- Ti10O13 (space group C2/m): r2SCAN+U net magnetic moment 0.0 μB/atom